First-principles data

With PBEsol, we obtain for In4P2AsSb (space group Cm) a volume of 28.2 Å³/atom.
With PET-OMAD-S+D3(BJ) (machine-learned potential), we obtain for CdPTe3 (space group C2/m) a volume of 27.4 Å³/atom.
With SevenNet-l3i5 (machine-learned potential), we obtain for HfNiSi2 (space group #51) a volume of 14.9 Å³/atom.
Calculations on SrPbTi2O6 (space group #123) ((001) in-plane biaxial strain of +2.25%) with PET-MAD-S 1.6 (machine-learned potential) yield a volume of 12.4 Å³/atom.